First-principles data

[PBEsol ΔSCF on r2SCAN+rVV10 geometries] OH-terminated α-cristobalite SiO2(101) bearing 4.9 single Si–OH groups per square nanometer, C atom (bonded to 3 H and C; one of 6 alike) of intact adsorbed Al(iBu)3, coverage 0.61 per nm² (remark: not checked against measurements): core-level C 1s binding-energy shift (relative to C bonded to 3 H and C in gaseous Al(iBu)3, a mean over 6 such atoms) = -0.71 eV
[r2SCAN meta-GGA] a-GaZnO (Ga:Zn = 1:2), O atom (bonded to 4 Zn; 3.25 Å from the defect) at interstitial H (charge +1; as a hydroxyl; nearest metals Ga at 2.4 Å, Zn at 2.5 Å, Zn at 2.6 Å, Zn at 2.8 Å and Ga at 2.9 Å) (remark: not checked against measurements; a learned potential made the glass; includes a lasting rearrangement of the glass; without the cell's charged background, about 0.2 eV higher per unit of positive charge; with the core hole its sign may differ): O 1s binding energy shift in the initial-state approximation, relative to the O mean in the pristine film = 0.01 eV, O 1s binding energy shift without final-state effects, relative to the same atom in the absence of the defect = -0.04 eV
[PBEsol on r2SCAN geometries] Ti2AlN (P6_3/mmc, no. 194), Ga diffusing interstitially (remark: not checked against measurements): migration barrier within the (001) plane = 0.18 eV, upper-bound activation energy for migration in three dimensions = 8.32 eV, dissolution energy of Ga at the rate-limiting saddle point (reference: bulk gallium) = 1.82 eV
[DD-r2SCAN] monoclinic hafnium oxide, S incorporated on the O sublattice paired with an O vacancy defect, on the O site with 3 Hf neighbours at a mean 2.08 Å and the O site with 3 Hf neighbours at a mean 2.08 Å, net spin 1 μB at charge +3 and 0 μB at charge +2, in a metastable form at charge +3 (remark: it has rearranged away from the named sites; one charge is never the lowest (negative U); the host also self-traps holes; such values missed their lab check): E_em for hole capture at q = +2 (vertical, if radiative) = 0.10 eV, E_abs for hole photoemission to the valence band from q = +3 (vertical) = 2.42 eV
[PBEsol on HSE06 geometries] germanium (Ge), Pt at a substitutional site, at the measured lattice, charge -1, spin 1/2, about Cs symmetry, nucleus: Ge with 4 Ge at 2.45 Å, 6.2 Å from the atom with the most spin, mean of 2 alike (remark: not a gapped ground state in this method; sensitive to the k-mesh): integrated spin magnetization in the atom's Voronoi volume = 0.019 electrons
[r2SCAN meta-GGA] amorphous In-Ga-Zn-O (In:Ga:Zn = 1:1:2), O atom (bonded to 1 Ga and 2 Zn at 1.80 to 1.92 Å), defect-free, quenched sample 8 (remark: such values missed their lab check; a learned potential made the glass): ¹⁷O quadrupole coupling constant (C_Q) = 4.77 MHz, electric-field-gradient (EFG) asymmetry η = 0.34
[DFT (PBEsol)] perovskite phase of LaLuO3, (111) film at +2% biaxial strain, space group P21/c, pseudocubic axes a ≤ b ≤ c, single domain at 0 K and fixed strain (remark: not checked against measurements): avg. static dielectric constant κ = 31.9, static dielectric constant perpendicular to the film = 33.2, static ε_r (E ∥ a) = 29.3, static κ along the b axis = 29.3, static relative permittivity along the c axis = 37.3
[PBEsol on r2SCAN+rVV10 geometries] wurtzite Al0.67Sc0.33N(0001) film sandwiched between two Mo(110) electrodes under short-circuit boundary conditions, 8 cation planes thick, ordered alloy with zigzag chains of the rarer cation, bcc Mo strained to fit the film, abrupt single-domain model, with 1/3 N added for each outermost cation at its top interface, at the bottom electrode (remark: the same calculation in r2SCAN+rVV10 missed its lab check; an electrode reconstructed; includes any change in the interface's bonding): ferroelectric modulation of the electron barrier height (polarisation away from minus towards the electrode) = -0.34 eV
[rev-vdW-DF2] COOH adsorbed on the Ru(10-15) surface with 1.8 preadsorbed EtCp ligands per nm², 1.69 nm² cell: net charge of the adsorbed species by Bader analysis = -0.49 e, change in surface work function after adsorption = 0.14 eV, highest harmonic vibrational frequency of the adsorbate = 3516 cm⁻¹
[DD-PBE0 on HSE06 geometries] zinc-blende GaAs (F-43m), B on Ga's site next to Ga on As's site, charge -1, spin 1/2, about Cs symmetry, nucleus: Ga with 1 Ga at 2.43 Å and 3 As at 2.48 to 2.50 Å, 2.43 Å from the atom with the most spin: integrated spin magnetization in the atom's Voronoi volume = 0.005 electrons
[HISS] HZO (HfZrO4) (Pc, no. 7), Sb incorporated on the Hf sublattice, net spin 1 μB at charge -2 and 0 μB at charge -3, in a metastable form at charge -3 (remark: one charge is never the lowest (negative U); the same atoms are lower as another defect): configuration coordinate displacement ΔQ for the -2/-3 transition = 6.15 amu^½ Å, maximum atomic displacement between charge states -2 and -3 = 0.47 Å
[PBEsol (partly with r2SCAN force constants) + T-matrix and Boltzmann transport] wurtzite BeO (P63mc), interstitial As, charge +3, no free-carrier scattering, averaged over directions (remark: the same calculation in r2SCAN missed its lab check on dopants that give free carriers; the defect's scattering is probably a little low): κ_ph (T = 300 K, n_def = 1 × 10¹⁷ cm⁻³) = 369 W m⁻¹ K⁻¹, phonon thermal conductivity at room temperature and a defect density of 1 × 10¹⁸ cm⁻³ = 355 W m⁻¹ K⁻¹, lattice heat conductivity for 1 × 10¹⁹ defects per cubic centimeter at room temperature = 266 W m⁻¹ K⁻¹, κ_L at room temperature with 1 × 10²⁰ defects/cm³ = 96.9 W m⁻¹ K⁻¹, lattice thermal conductivity (LTC) with 1 × 10^21 defects/cm^3 at room temperature = 25.2 W m⁻¹ K⁻¹
[DFT (PBEsol)] a CuInP2S6-type monolayer of CuSbP2Se6, relaxed from a polar start, dipole pointing up (remark: not checked against measurements; another form is lower than the polar one): VB edge position relative to E_vac on the upper side = -5.214 eV, vacuum-aligned CBM (top-side vacuum reference) = -4.156 eV
[r2SCAN on r2SCAN+rVV10 geometries] hydroxylated wurtzite ZnO(0001) (5.6 bridging OH/nm²), surface Zn atom (bonded to 4 O, and to O of the adsorbate; 1.1 Å below the adsorbate-free surface's top heavy atom) beside the adsorbed product of the step OH* + H2O2 → OOH* + H2O, coverage 0.92 per nm² (remark: the slab has an unscreened polarization field; the product may have lower forms): ground-state Bader charge of Zn = 1.33 e, q_Bader(Zn) with the core hole (hole charge included) = 1.89 e
[ωB97M-V/C-PCM//B3LYP-D4] water attack facilitated by H2SO4(aq) on the SiN_x model cluster Si(NHSiH3)2(OH)-NHSiH3 with rupture of the Si–N bond, 3 further explicit waters, etchant at 1 mol/L, its parts already together, associative path (remark: this method missed its lab check): ΔG(INT3, adduct) vs. separated reactants at 25 °C = -13.0 kJ mol⁻¹
[HSE06 on r2SCAN geometries] amorphous In-Ga oxide (In:Ga = 1:1), O atom (bonded to 4 In and 1 Ga; 3.23 Å from the defect) at an O vacancy holding one H (charge -1; as H on metal; the missing O was bonded to 1 In and 2 Ga; nearest metals Ga at 1.6 Å, Ga at 1.6 Å, In at 2.3 Å, In at 3.4 Å and Ga at 3.6 Å) (remark: such values missed their lab check; a learned potential made the glass; metals trap two of the electrons, and in HSE06 such forms are almost never as stable as charge +1; the sign means little, as η is near 1): ¹⁷O quadrupole coupling constant (C_Q) = 2.04 MHz
[r2SCAN+rVV10] HF-adsorbed anatase TiO2(001) (7.0 HF/nm², initially bare), 1.28 nm² cell (remark: a rebuilt layer, which a real surface needn't reach; from a provisional projection; the starting surface has a lower form): mean ICOHP for F-Ti pairs where the added F binds to 2 Ti = -3.33 eV, mean ICOBI per F–Ti bond, added F with 2 Ti neighbors = 0.38
[HSE06 hybrid DFT] interstitial H near the Al2O3/Al0.25Ga0.75N(0001) interface, 5.0 Å into the Al0.25Ga0.75N from interface 2, the N face, (000-1), of Al0.25Ga0.75N against Al2O3, bonded to 1 N at charge +1, bonded to 2 Al + 1 Ga at charge -1 (remark: one site in one model; one charge is only metastable; this method missed its lab check): (+1/0) charge transition level above the VBM of Al0.25Ga0.75N = 4.43 eV, trap depth below the Al0.25Ga0.75N conduction band edge, +1/0 transition = -0.71 eV, thermodynamic charge-state transition energy (+1/0) measured from the valence band top of amorphous Al2O3 = 5.47 eV, CTL (+1/0) depth below the a-Al2O3 CBM = -0.04 eV
[transition-state theory on RPBE with r2SCAN+rVV10's prefactor] isolated Bi adatom on Pt(100) (remark: the same calculation in r2SCAN+rVV10 missed its lab check on barriers): per-path rate constant for hopping in the lowest-barrier direction at 25 °C = 0.00019 s⁻¹, per-path rate constant for hopping in the lowest-barrier direction at 100 °C = 0.31 s⁻¹, per-path rate constant for hopping in the lowest-barrier direction at 250 °C = 1400 s⁻¹, per-path rate constant for hopping in the lowest-barrier direction at 400 °C = 150000 s⁻¹
[r2SCAN meta-GGA] a-InGaO (In:Ga = 1:5), O atom (bonded to 1 In and 2 Ga; 2.18 Å from the defect) at an O vacancy (charge 0; the missing O was bonded to 4 Ga; nearest metals Ga at 1.9 Å, Ga at 1.9 Å, Ga at 2.4 Å, Ga at 2.8 Å and Ga at 3.1 Å) (remark: not checked against measurements; a learned potential made the glass; includes a lasting rearrangement of the glass; with the core hole its sign may differ): O 1s binding energy shift in the initial-state approximation, relative to the O mean in the pristine film = -0.35 eV, O 1s binding energy shift without final-state effects, relative to the same atom in the absence of the defect = -0.07 eV
[r2SCAN+rVV10] polar orthorhombic Hf0.5Zr0.5O2(111) thin film (space group Pca2_1) with platinum (111) top and bottom electrodes shorted together, 8 cation planes thick, ordered alloy, fcc Pt strained to fit the film, abrupt single-domain model, polarization counted from cubic fluorite (remark: this method missed its lab check; an electrode reconstructed; includes any change in the interface's bonding): ferroelectric modulation of the electron barrier height (polarisation away from minus towards the electrode) = 0.03 eV, λ_eff = 0.004 Å
[ωB97X-D3(BJ)] transition state of the gas-phase protolysis Mo(N(CH3)2)4 + CH3CH(CH3)OH → Mo(CH3CH(CH3)O)(N(CH3)2)3 + HN(CH3)2, singlet path: breaking Mo–N bond length = 2.12 Å, bond order (Mayer) of the Mo–N bond undergoing cleavage = 0.66, breaking H–O bond length = 1.26 Å, bond order (Mayer) of the H–O bond undergoing cleavage = 0.44, d(Mo–O) of the forming bond = 2.37 Å, Mayer bond index for the forming Mo-O bond = 0.32
[HSE06//r2SCAN+rVV10] Al2O3 (amorphous, initially bare) after O → S substitution at 2.7 nm⁻², reaction O(surface) + H2S(g) → S(surface) + H2O(g), 1.11 nm² cell (remark: not checked against measurements; a rebuilt layer, which a real surface needn't reach; one patch of a glass that a learned potential made): average reaction energy from zero to this coverage = 0.24 eV, avg. reaction energy, initial coverage 0.9 nm⁻², final coverage as stated = 0.32 eV
[r2SCAN+rVV10] isolated Ga adatom on Al(111) (remark: this method missed its lab check on metal adatoms): E_ads (vs. isolated atom, negative = bound) = -2.680 eV
[r2SCAN meta-GGA] interstitial H in amorphous In-Mg oxide (In:Mg = 5:1), 145-atom sample no. 4 (remark: a learned potential made the glass; the activation energy is too high, to judge by measurements on In-Ga-Zn oxides): long-range diffusion barrier relative to the most stable site, q = +1 = 0.98 eV
[harmonic transition-state theory on optB88-vdW//rev-vdW-DF2] elementary step CH2CCH* → CHCCH* + H* at the Hf/N-terminated (100) surface of HfN (remark: the same calculation in rev-vdW-DF2 missed its lab check on barriers): lg(k_fwd/s⁻¹) at 200 °C = 1.7, lg(k_fwd/s⁻¹) at 300 °C = 3.6, lg(k_fwd/s⁻¹) at 400 °C = 5.0, 300 °C reverse rate constant per site at unit coverages, log10(k/s⁻¹) = 3.2
[r2SCAN meta-GGA] amorphous In-Ga-Zn oxide (In:Ga:Zn = 3:1:2), Ga atom (bonded to 4 O; 3.07 Å from the defect) at an O vacancy with one H 2.0 Å away (charge -1; as H on metal; the missing O was bonded to 3 In; the metals nearest to the vacant site are In at 1.7 Å, In at 1.7 Å, In at 2.2 Å, Ga at 3.6 Å and Ga at 3.6 Å) (remark: such values missed their lab check; a learned potential made the glass; metals trap two of the electrons, and in HSE06 such forms are almost never as stable as charge +1): ⁷¹Ga quadrupolar coupling constant C_Q = -12.1 MHz, electric-field-gradient (EFG) asymmetry η = 0.37
[DD-PBE0 on HSE06 geometries] InGaZnO4 (P2/m), Re on Ga's site, Ga and Zn ordered in rows, charge +2, spin 1, about Cs symmetry, nucleus: Zn with 4 O at 1.93 to 2.07 Å, 3.29 Å from the atom with the most spin, mean of 2 alike (remark: the isotropic part lacks core polarization): isotropic hyperfine coupling constant of ⁶⁷Zn = 5.27 MHz, ⁶⁷Zn anisotropic hyperfine constant b (A∥ = a + 2b) = 0.25 MHz
[r2SCAN meta-GGA] niobium trialuminide (NbAl3) (I4/mmm, no. 139), Ni dissolved, rich limits set by the pure elements or spontaneous vacancies, ignoring other compounds (remark: this method missed its lab check): equilibrium E_a for Al-vacancy-assisted diffusion from the ground-state site, Nb-rich = 3.74 eV, equilibrium activation energy for diffusion by the Al vacancy mechanism, relative to its most stable site (Al-rich limit) = 5.27 eV
[r2SCAN meta-GGA] InP (space group F-43m) doped with 6.1×10²⁰ cm⁻³ Y occupying 3.12% of the In sublattice, periodic array of neutral dopants, at the undoped r2SCAN+rVV10 lattice, site symmetry -43m (remark: not checked against measurements): mean Y nearest-neighbour bond length = 2.671 Å, shift of Y away from its nominal lattice site = 0.00 Å, average bond length of the replaced host atom before doping = 2.549 Å
[PBEsol (partly with r2SCAN force constants) + T-matrix and Boltzmann transport] gallium nitride (GaN), Pt incorporated on the Ga sublattice, charge -1, 2 unpaired electrons, no free-carrier scattering, 1e20 defects/cm³ (remark: the same calculation in r2SCAN missed its lab check on dopants that give free carriers; the defect's scattering is probably a little low; leaves out scattering by the defect's spin or reorientation): average phonon-defect scattering rate at 1 THz = 12 ns⁻¹, average phonon-defect scattering rate at 1.5 THz = 270 ns⁻¹, average phonon-defect scattering rate at 2 THz = 34 ns⁻¹, average phonon-defect scattering rate at 3 THz = 75 ns⁻¹, average phonon-defect scattering rate at 4 THz = 90 ns⁻¹, average phonon-defect scattering rate at 6 THz = 72 ns⁻¹
[r2SCAN meta-GGA] amorphous In-Ga-Zn-O (In:Ga:Zn = 2:3:1), O atom (bonded to 1 In and 2 Ga at 1.85 to 2.20 Å), defect-free, quenched sample 4 (remark: such values missed their lab check; a learned potential made the glass): ¹⁷O quadrupole coupling constant (C_Q) = -4.81 MHz, electric-field-gradient (EFG) asymmetry η = 0.67